First-principles data

compound  case  theory  remark  transition-state energy relative to the separated reactants [eV]  activation barrier from the adsorbed state [eV]  inhibitor-induced shift in transition-state energy (inhibited minus uninhibited surface, each at its best site) [eV]
amorphous SiO2 with 4.1 OH per nm²  reaction O-H* + HfCp(NMe2)3 → O-Hf(C5H5)(NMe2)2* + HNMe2 (HfCp(NMe2)3 = (cyclopentadienyl)tris(dimethylamido)hafnium) at a full inhibitor layer of acetic acid (bound by AcOH + OH* → C2H3O2* + H2O; 3.4 per nm²), less one molecule per cell,, 1.45 nm² cell  optB88-vdW//r2SCAN+rVV10  not checked against measurements; from a constrained structure, not a true saddle; one patch of a glass that a learned potential made; the slab has a lower form  -0.77  0.44  1.13